Q: What does a mean-field microkinetic model on r2SCAN+rVV10//rev-vdW-DF2 (worse than guessing on published processes) give for AB-type Pt-on-Pt(111) thermal ALD (A = Pt(acac)2, B = (CH3)2NNH2) (doses: 10 Pa for 2 s then 100 Pa for 10 s, with 5 s purges, acac: acetylacetonate) (remark: this model missed its lab check; the model has no sink for the precursor's carbon, so any that stays limits growth; self-limited growth, with solid C favoured)?
A: The net Pt gain per ALD cycle at a substrate temperature of 300 °C is 1.1 atoms/nm² and the net Pt gain per ALD cycle at a substrate temperature of 400 °C is 1.0 atoms/nm².